Calculations on Co4Cu3PtNi6 (P1) with HSE06 hybrid DFT yield a density of states within about 0.4 eV of the Fermi level of 0.292 states/eV per atom, a spin polarisation near the Fermi level of -31.01 % and a largest spin moment on one atom of 2.211 μB.

With r2SCAN+rVV10, we obtain for Ni$_9$Ga$_3$B$_2$C (P-3m1) a density of states within about 0.4 eV of the Fermi level of 0.525 states/eV per atom.